Within PBEsol ΔSCF on r2SCAN+rVV10 geometries, a surface O atom (bonded to 2 Hf, and to Si of the adsorbate; 0.7 Å below the adsorbate-free surface's top heavy atom; one of 2 alike) beside the adsorbed product of the step O-H* + Si2Cl6 → O-Si(SiCl3)Cl2* + HCl (SiCl3 = trichlorosilyl) on hydroxylated monoclinic HfO2(001) surface (7.6 bridging OH/nm²) (coverage 0.95 per nm²) (remark: its lab check passed, but had no case like this; the product may have lower forms) is found to have an O 1s core ionization energy (relative to the vacuum level of the surface with no adsorbate, calibrated using one experimental peak) of 535.61 eV and a ΔEB(O 1s) relative to the substrate line of 0.21 eV.
RuCl2(CO)3 adsorbed on Ru(0001) precovered with 23.6 B per nm² (1.02 nm² cell) was studied in rev-vdW-DF2 (remark: this method missed its lab check on clean surfaces; the surface itself rearranges; the layer has a lower arrangement that the search missed; the search may have missed a lower arrangement of the layer), where its adsorption energy (negative values indicate binding) equals -2.60 eV.
An O atom (bonded to 2 Ga and 1 Zn; 2.78 Å from the defect) at an O vacancy holding one H (charge +1; as H on metal; the missing O was bonded to 1 In and 2 Ga; nearest metals Ga at 1.7 Å, In at 2.7 Å, Ga at 2.9 Å, Ga at 3.0 Å and Zn at 3.1 Å) in amorphous In-Ga-Zn-O (In:Ga:Zn = 1:2:1) was studied in LAK on r2SCAN geometries (remark: such values missed their lab check; a learned potential made the glass), where its C_Q (e²qQ/h) of ¹⁷O equals 3.87 MHz.
MoSi2 (space group P6222) (C40 structure, in shear on (0001) along [01-10], other stresses relaxed) was studied in DFT-r2SCAN (remark: treated as a metal, though r2SCAN gives it a small gap), where its stored elastic energy under 21% shear deformation equals 264.0 meV/atom, its stored elastic energy under 22.3% shear deformation equals 294.3 meV/atom, its stored elastic energy under 24.5% shear deformation equals 342.9 meV/atom and its stored elastic energy under 28% shear deformation equals 407.2 meV/atom.